DFT results

## PdZn3 in Pm-3m, (111) surface, 4.4 Å film
r²SCAN results
remark: doubtful
density of states within about 0.2 eV of the Fermi energy: 0.436 states/eV per atom

## Sc2In3 in P4/m, no. 83
v2-sregTM results
density of states within about 0.2 eV of the Fermi energy: 0.701 states/eV per atom

## RhNiCu4 in P4/mmm, no. 123, (110) surface plane, d_slab = 5.4 Å
r²SCAN results
remark: doubtful
density of states within about 0.2 eV of the Fermi energy: 0.780 states/eV per atom

## CaIr2In7 in I4/mmm, no. 139
GGA-PBEsol results
density of states within about 0.2 eV of the Fermi energy: 0.542 states/eV per atom
polycrystalline shear modulus in the Voigt-Reuss-Hill approximation: 30.61 GPa
E_VRH: 81.14 GPa
C11: 129.0 GPa
C12: 48.09 GPa
C13: 60.95 GPa

## Ir2Rh in P4/mmm
GGA-PBEsol results
density of states within about 0.2 eV of the Fermi energy: 1.039 states/eV per atom

## TiNi2Cu in Pmmn, no. 59, (001) surface plane, d_slab = 8.7 Å
HSE results
density of states within about 0.2 eV of the Fermi energy: 0.478 states/eV per atom

## Cu3Sn2Bi in P63/mmc, no. 194, (10-10) surface plane, d_slab = 3.6 Å
GGA-PBEsol results
density of states within about 0.2 eV of the Fermi energy: 0.522 states/eV per atom

## Pd7Ag6 in R-3m, no. 166, (10-11) surface plane, d_slab = 4.4 Å
HSE12s results
density of states within about 0.2 eV of the Fermi energy: 0.405 states/eV per atom

## Ca3Pd2In3Ge in P-62m, (10-10) surface, 6.6 Å film
HSE results
remark: doubtful
density of states within about 0.2 eV of the Fermi energy: 0.443 states/eV per atom

## TiCoAl4 in Amm2, no. 38, (010) surface plane, d_slab = 9.8 Å
vdW-DF3-opt2 results
density of states within about 0.2 eV of the Fermi energy: 0.680 states/eV per atom

## FeB in Cmcm, no. 63, (100) surface plane, d_slab = 4.2 Å
GGA-PBEsol results
density of states within about 0.2 eV of the Fermi energy: 0.774 states/eV per atom
spin polarization ratio near the Fermi energy: -40.96 %
maximum site-projected spin moment: 1.774 μB

## Co2PtNi2Al5, thin film exposing the (101) face, thickness t ≈ 8 Å (ordered-cell indices), Cu substitution at the outermost Al sites
GGA-PBEsol results
density of states within about 0.2 eV of the Fermi energy: 0.582 states/eV per atom
spin polarization ratio near the Fermi energy: -14.53 %
maximum site-projected spin moment: 1.146 μB

## LaRuCoB2 in I-4m2, no. 119, (100) surface plane, d_slab = 11.3 Å
GGA-PBEsol results
density of states within about 0.2 eV of the Fermi energy: 0.541 states/eV per atom

## ZrTiGe in I4/mmm, no. 139
BEEF-vdW results
density of states within about 0.2 eV of the Fermi energy: 0.987 states/eV per atom

## MnFe3Co in Imm2, no. 44, (100) surface plane, d_slab = 3.6 Å
HSE results
density of states within about 0.2 eV of the Fermi energy: 0.218 states/eV per atom
spin polarization ratio near the Fermi energy: -0.24 %
maximum site-projected spin moment: 4.050 μB

## NbSn2S4Se2 in C2/m, no. 12, 2D form, N = 3 layers
r²SCAN results
density of states within about 0.2 eV of the Fermi energy: 0.219 states/eV per atom

## CaMgLaAg in P4mm, no. 99, (110) surface plane, d_slab = 8.0 Å
HISS+SOC results
density of states within about 0.2 eV of the Fermi energy: 0.664 states/eV per atom

## Heusler MnRu2Ga in Fm-3m, (110) surface, 8.4 Å film
r²SCAN results
remark: not the ground state; doubtful
density of states within about 0.2 eV of the Fermi energy: 0.738 states/eV per atom
spin polarization ratio near the Fermi energy: 34.13 %
maximum site-projected spin moment: 3.893 μB

## Y3Co2Sn3 in C2/m, no. 12
GGA-PBEsol results
density of states within about 0.2 eV of the Fermi energy: 0.654 states/eV per atom
polycrystalline shear modulus in the Voigt-Reuss-Hill approximation: 36.79 GPa
E_VRH: 95.99 GPa
Hill-averaged Poisson ratio: 0.304
polycrystalline longitudinal elastic wave velocity v_l: 4.283 km s⁻¹
aggregate shear-wave velocity V_S: 2.271 km s⁻¹

## BaAg2Ge2 in I4/mmm, no. 139
HSE results
density of states within about 0.2 eV of the Fermi energy: 0.317 states/eV per atom

## Ti3W4 in R-3m
HSE results
density of states within about 0.2 eV of the Fermi energy: 0.640 states/eV per atom

## W2Al in P-3m1, (11-20) surface, 8.9 Å film
r²SCAN results
density of states within about 0.2 eV of the Fermi energy: 0.675 states/eV per atom

## IrInO4 in I41md, no. 109, (110) surface plane, d_slab = 7.0 Å
GGA-PBEsol results
density of states within about 0.2 eV of the Fermi energy: 0.713 states/eV per atom

## NbNi2 in I4/mmm, no. 139, (001) surface plane, d_slab = 7.8 Å
r2SCAN+rVV10 results
density of states within about 0.2 eV of the Fermi energy: 0.966 states/eV per atom